DFT results

With DFT (r2SCAN), we obtain for HfTi2WO8 (Imm2) a formation energy from the elements of -3.11 eV per atom. Calculations on Ir1 P1 S1 (No. 31) with DFT (LDA) yield a formation energy from the elements of -0.88 eV per atom. Calculations on C2 Si1 Zr1 (No. 8) with DFT-PBE (remark: doubtful: it includes the strain energy of another functional's geometry) yield a formation energy from the elements of -0.02 eV per atom. With DFT (r2SCAN), we obtain for Co1 Ge2 Pd1 (No. 4) (remark: doubtful: it includes the strain energy of another functional's geometry) a formation energy from the elements of -0.08 eV per atom. With DFT (LDA), we obtain for Nb1 S7 Se1 W3 (No. 156) (remark: doubtful: it includes the strain energy of another functional's geometry) a formation energy from the elements of -1.17 eV per atom. Calculations on Au1 Bi1 Se1 Te1 (No. 160) with revPBE yield a formation energy from the elements of -0.05 eV per atom. With DFT (r2SCAN), we obtain for Al3 B2 N6 Y1 (No. 156) (remark: doubtful: it includes the strain energy of another functional's geometry) a formation energy from the elements of -0.99 eV per atom. Calculations on chalcopyrite AgInSe2 (I-42d) with PET-OMat-S (machine-learned potential) yield a formation energy from the elements of -0.43 eV per atom. Measurements on AgInSe2 (I-42d) find a formation enthalpy of -241.8 kJ/mol. With DFT-PBEsol, we obtain for ordered In<sub>0.5</sub>Al<sub>0.5</sub>As<sub>0.25</sub>Sb<sub>0.75</sub> (No. 25) a formation energy from the elements of -0.12 eV per atom. Calculations on LiGaS2 (R3m) with PBE+D3(BJ) (remark: doubtful: it includes the strain energy of another functional's geometry) yield a formation energy from the elements of -1.01 eV per atom. Calculations on ordered Sc<sub>0.6</sub>In<sub>0.2</sub>Al<sub>0.2</sub>N (No. 8) with DFT-PBE yield a formation energy from the elements of -1.24 eV per atom. With PBE+D3(BJ), we obtain for S4 Ta1 Zr1 (No. 187) a formation energy from the elements of -1.29 eV per atom. With DFT (LDA), we obtain for C5 Hf2 Si3 (No. 160) (remark: doubtful: it includes the strain energy of another functional's geometry) a formation energy from the elements of -0.03 eV per atom. Calculations on Al1 Ga1 O3 (No. 161) with RPBE (remark: doubtful: it includes the strain energy of another functional's geometry) yield a formation energy from the elements of -2.19 eV per atom. Calculations on Hf3 N8 Si3 (No. 146) with DFT-PBEsol (remark: doubtful: it includes the strain energy of another functional's geometry) yield a formation energy from the elements of -1.46 eV per atom. With DFT (r2SCAN), we obtain for cesium bismuthide (No. 194) a formation energy from the elements of -0.43 eV per atom. Calculations on Fe3 Pd1 Pt3 (No. 146) with PET-OMat-S (machine-learned potential) yield a formation energy from the elements of -0.14 eV per atom. Calculations on Ga4AlP5 (R3m) with SevenNet-0+D3(BJ) (machine-learned potential) yield a formation energy from the elements of -0.44 eV per atom. Calculations on Co2 Ge8 Ni3 Pd3 (No. 6) with SevenNet-0 (machine-learned potential) yield a formation energy from the elements of -0.33 eV per atom. Calculations on potassium germanium iodide (No. 160) with DFT (LDA) yield a formation energy from the elements of -1.07 eV per atom. Calculations on Tl2PbSnICl5 (Pmmm) with rSCAN (remark: doubtful: it includes the strain energy of another functional's geometry) yield a formation energy from the elements of -1.03 eV per atom. With revTPSS, we obtain for Ca1 Mn2 O4 (No. 15) (remark: doubtful: it includes the strain energy of another functional's geometry) a formation energy from the elements of -2.10 eV per atom. With DFT-PBE, we obtain for Cu4 Na1 S3 (No. 123) a formation energy from the elements of -0.40 eV per atom. Calculations on Li1 Ta3 (No. 223) with PET-OMat-S (machine-learned potential) yield a formation energy from the elements of 0.36 eV per atom. Calculations on Cd4Te3Se (P-43m) with r²SCAN+D3(BJ) (remark: doubtful: it includes the strain energy of another functional's geometry) yield a formation energy from the elements of -0.55 eV per atom. With DFT-PBEsol, we obtain for Ni2 P2 Y1 (No. 139) a formation energy from the elements of -1.13 eV per atom. With DFT (r2SCAN), we obtain for Ag1 Sc1 Sn1 (No. 189) a formation energy from the elements of -0.50 eV per atom. Calculations on ordered Hf<sub>0.75</sub>Ti<sub>0.25</sub>O<sub>2</sub> (No. 25) with DFT-PBEsol yield a formation energy from the elements of -3.37 eV per atom. Calculations on lanthanum indate (No. 167) with optB88-vdW (remark: doubtful: it includes the strain energy of another functional's geometry) yield a formation energy from the elements of -2.74 eV per atom. With PBE+U, we obtain for Fe11ZnO16 (P-4m2) a formation energy from the elements of -1.66 eV per atom. Calculations on Pt6Au5Zn (P-6m2) with PET-MAD-S 1.6 (machine-learned potential) yield a formation energy from the elements of -0.04 eV per atom. With DFT (r2SCAN), we obtain for Zr2InSi (P63/mmc) a formation energy from the elements of -0.50 eV per atom.